We ran RPBE//r2SCAN+rVV10 on O adsorbed at 12.5 per nm² on Ge(100)-(2×1) with one H terminating each dimer atom (surface unit cell of 1.28 nm²) (remark: a rebuilt layer, which a real surface needn't reach; r2SCAN+rVV10 missed its lab check on level shifts) and found that its ΔE_vac vs. the unmodified surface (referenced to the potential deep in the slab) is 1.52 eV.
We ran r2SCAN+rVV10 on adjacent substitutional iron (on the molybdenum site) and oxygen (on the sulfur site) in free-standing monolayer 2H-MoS₂ (remark: a lower bound, as the guest's own compounds aren't counted; not checked against measurements) and found that its formation energy in the neutral charge state (Mo-rich, bcc Fe and O₂ gas as the Fe and O reservoirs) is 0.76 eV and its formation energy in the neutral charge state (S-rich, bcc Fe and O₂ gas as the Fe and O reservoirs) is -0.63 eV.
We ran binary-encounter-Bethe (BEB) theory on G0W0 levels//ωB97X-D3(BJ) on gaseous GeMe2I2 (name: diiododimethylgermane) (remark: this method missed its lab check) and found that its maximum total electron-impact ionization cross section is 21.1 Å².
We ran HSE06 on r2SCAN geometries on an O atom (bonded to 1 In, 1 Ga and 2 Zn; 2.90 Å from the defect) at an O vacancy holding one H (charge -1; as H on metal; the missing O was bonded to 1 In and 2 Zn; nearest metals Zn at 1.8 Å, Zn at 2.0 Å, In at 2.1 Å, In at 3.3 Å and Ga at 3.4 Å) in amorphous oxide with a metal composition of In:Ga:Zn = 3:1:2 (remark: such values missed their lab check; a learned potential made the glass; it may ionize in a larger cell; metals trap two of the electrons, and in HSE06 such forms are almost never as stable as charge +1) and found that its ¹⁷O C_Q is -2.15 MHz.
We ran r2SCAN on F_O in A-La₂O₃ (O site surrounded by 6 La atoms averaging 2.73 Å away, m_tot(q = 0) = 1 μB, m_tot(q = -1) = 0 μB, q = -1 not in its ground-state configuration) (remark: one charge would lose its carrier to a band; from an extrapolated curve; such values missed their lab check) and found that its reorganisation energy λ for q = -1, starting at the q = 0 equilibrium geometry is 0.40 eV and its Huang–Rhys factor in charge state -1, starting from the geometry of charge state 0 is 9.7.
We ran LAK on r2SCAN geometries on an In atom (bonded to 5 O at 2.09 to 2.16 Å) in amorphous In-Ga-Zn oxide (In:Ga:Zn = 1:4:1) (defect-free, quenched sample 8) (remark: such values missed their lab check, which had only other elements; a learned potential made the glass) and found that its ¹¹⁵In quadrupole coupling C_Q (eQV_zz/h) is 118 MHz.
When Mg on Al's site in alpha-Al2O3 (R-3c) (net spin 1 μB at charge 0 and 0 μB at charge -1) is calculated with DD-r2SCAN (remark: such values missed their lab check), the vertical emission energy for radiative capture of an electron by the defect in charge state 0 is 6.69 eV and the Franck-Condon photoionization energy for hole release from charge 0 is 3.46 eV.
We ran r2SCAN+rVV10 on a surface Ga atom (bonded to 3 As, and to N of the adsorbate; 0.1 Å below the adsorbate-free surface's top heavy atom) beside the adsorbed product of the step NH3 → NH2* + H* (NH3 dissociates at a bond to H) on pristine GaAs(110) (areal coverage of 0.74 per square nanometer) (remark: the product may have lower forms) and found that its minimum Ga–As bond length is 2.43 Å, its maximum Ga–As bond length is 2.56 Å and its Ga–N(ads) bond length is 1.85 Å.